Calculated properties

When Rh2NiZn3 in P-3m1 is calculated with PBEsol, the ΔEf is -0.35 eV/atom.
We ran r²SCAN on Ta2FeB2 in P4/mbm and found that its D(E) averaged from about 0.4 eV below to about 0.4 eV above EF is 0.346 states/eV per atom, its spin polarization near EF is 24.66 % and its maximum site-projected spin moment is 1.990 μB.
When B4N3P in Amm2 is calculated with r²SCAN, the unit-cell edge length a is 2.728 Å, the length of lattice vector b is 5.525 Å and the unit cell dimension c is 7.795 Å.
When Pb4SSe2Te in P4/mmm is calculated with r²SCAN, the volume is 30.2 Å3/atom.
When Rh substituting for Cu in Cu2ZnSnSe4 in I-42m (25% Rh) is calculated with r²SCAN, the unit-cell edge length a is 5.740 Å, the unit cell dimension c is 11.41 Å, the average nearest-neighbor distance at the 4-coordinate dopant site is 2.471 Å and the relative change in volume per atom is 1.699 %.
We ran PET-MAD-S 1.6 (machine-learned potential) on a neutral Sb vacancy (site 3 of 8) in In3GaAl4Sb8 in Pm (32-atom cell, from the pure elements) and found that its ΔEf is 2.29 eV.
When a neutral C interstitial in RbCrC2O6 in R-3 (40-atom cell) is calculated with r²SCAN, the largest host-atom relaxation distance is 1.494 Å.
When InGaWO6 in P-421m is calculated with vdW-DF-cx, the conduction-band effective mass is 0.59 m_0.
We ran PET-OMAD-S (machine-learned potential) on Si3Ge2Sn in I-4m2 and found that its C44 is 39.19 GPa, its ν_VRH is 0.292 and its Vickers hardness HV from an empirical formula is 5.039 GPa.
When the (11-20) facet of YAgAl in P-6m2 (t_film = 4.6 Å) is calculated with MACE-MPA-0 (machine-learned potential) (remark: doubtful: the cells may differ in a second way, such as a distortion that only some of them made, so their differences needn't come from the stated change), the γ_surf is 1.09 J m⁻².
When the (11-20) facet of Nb3WCN3 in P3m1 (t_film = 5.9 Å) is calculated with MACE-MPA-0 (machine-learned potential), the γ_surf is 2.26 J m⁻².
When MgCd3Zn2Te3Se3 in Cm is calculated with PBEsol, the volume is 28.8 Å3/atom.
When the (11-20) facet of ZrTi3C2S2 in P3m1 (t_film = 8.1 Å) is calculated with LDA (remark: doubtful: it includes the strain energy of another functional's geometry), the γ_surf is 2.67 J m⁻².
We ran PBEsol on the (110) facet of Au3InSb2 in I4/mmm (t_film = 5.6 Å) and found that its D(E) averaged from about 0.2 eV below to about 0.2 eV above EF is 0.628 states/eV per atom.
We ran WC on the (11-20) surface of ZrCuAl in P-6m2 (8.4 Å film) and found that its D(E) averaged from about 0.4 eV below to about 0.4 eV above EF is 0.861 states/eV per atom.
When a neutral S-on-Se antisite in Y4Se3S in Pm-3m (32-atom cell) is calculated with MS1, the D(E) averaged from about 0.4 eV below to about 0.4 eV above EF is 0.482 states/eV per atom.
We ran PET-MAD-S 1.6 (machine-learned potential) on Cu10Sn5Te13I2 in Cm (middle pair) and found that its pair binding energy (negative = bound) is -0.364 eV.
We ran HSE06 on Te_Si in Ba3SiO5 in I4/mcm (on 1 of 4 sublattice sites) and found that its calculated width of the largest electronic gap close to EF is 3.718 eV and its calculated electronic gap between occupied and empty levels is 3.718 eV.
When Se_O in α-PbO2-type GeO2 (on 1 of 16 sublattice sites) is calculated with LDA (remark: doubtful: it includes the strain energy of another functional's geometry), the ΔE_sub is 6.87 eV.
We ran PBEsol on InGaBSb3 in Imm2 and found that its ΔEf is 0.23 eV/atom.
We ran HSE06 on the (001) facet of LaPd4Sn2 in P42/mnm (t_film = 8.5 Å) and found that its vacuum work function is 4.28 eV.
We ran sX-LDA on the (11-20) facet of CsHSe in R3m (t_film = 8.4 Å) and found that its calculated lowest direct band-gap energy E_dir is 3.044 eV.
When the (111) facet of MoO2 in Fm-3m (t_film = 8.5 Å) is calculated with HISS (remark: doubtful: it includes the strain energy of another functional's geometry), the γ_surf is 1.32 J m⁻².
When FeCoZn in I4mm is calculated with PBEsol, the C12 is 138.1 GPa, the C13 is 158.7 GPa, the C33 is 192.4 GPa, the C44 is 130.0 GPa, the maximum site-projected spin moment is 2.412 μB and the ν_VRH is 0.334.